Calculated properties

formula & space group & functional & hole mass (in the ab plane) [m_e] & hole mass (along c) [m_e] \\
\hline
trigonal Ac$_{2}$H$_{2}$TeSe & P$\bar{3}$m1, no. 164 & r2SCAN & 1.7 & 22 \\